Simulation summary

Calculations on high quartz (SiO2) with LDA (remark: doubtful: it includes the strain energy of another functional's geometry) yield a relative energy vs. the C2/c polymorph of 47.86 meV per atom.